CsIS2O in Cm
functional: DFT-LDA
remark: doubtful: it includes the strain energy of another functional's geometry
excess enthalpy over a mechanical mixture of R3m CsIO3 and R3m CsIS3: 68.22 meV/atom